{"formula": "RhNb", "sg": "Pm-3m", "xc": "optPBE-vdW", "density of electronic states g(E) within roughly 0.2 eV on either side of the Fermi level [states/eV per atom]": 1.790, "Fermi-surface average of vF [10⁵ m/s]": 3.892}
{"formula": "TlZrS2Cl", "sg": "P21/m", "xc": "GGA-PBEsol", "mean atomic volume [A^3/atom]": 25.7}
{"formula": "PtRuZrSc", "sg": "F-43m", "xc": "GGA-PBEsol", "mean atomic volume [A^3/atom]": 17.1}
{"formula": "ZnCu2GeS3Te", "sg": "Cm", "xc": "SevenNet-l3i5+D3(BJ) (machine-learned potential)", "G_Hill [GPa]": 21.25, "Hill-averaged Young's modulus [GPa]": 57.88, "Poisson's ratio (Voigt–Reuss–Hill average)": 0.362, "longitudinal sound velocity vl (polycrystalline) [km s⁻¹]": 4.410, "transverse elastic wave velocity in the polycrystal [km s⁻¹]": 2.052, "θD from the mean sound velocity [K]": 253.0}
{"formula": "Cd3Be2STe4", "sg": "Imm2", "case": "at p = 4 GPa", "xc": "GGA-PBEsol", "remark": "without LO-TO splitting", "highest Γ-point phonon frequency [cm^-1]": 579}
{"formula": "In4S4TeSe", "sg": "Imm2", "xc": "LAK", "remark": "doubtful: it includes the strain energy of another functional's geometry", "formation energy from the elements [eV atom⁻¹]": -0.76}
{"formula": "ordered Sn1.5Ge1.5Pb", "sg": "R3m", "xc": "GGA-PBEsol", "remark": "without LO-TO splitting", "highest Γ-point phonon frequency [cm^-1]": 234}
{"formula": "Ag2BaS2", "sg": "P-3m1", "xc": "LDA", "remark": "doubtful: it includes the strain energy of another functional's geometry", "formation energy from the elements [eV atom⁻¹]": -0.96}